Simulation summary

Crystal  Case  Theory  Remark  Quadrupole coupling C_Q of ¹⁷O [MHz]  Field-gradient asymmetry η
InGaZnO₄ with an amorphous structure  O atom (bonded to 1 In, 2 Ga and 1 Zn at 1.88 to 2.14 Å), melt-quench model no. 8, without defects  r2SCAN  such values missed their lab check; a learned potential made the glass  -1.98  0.60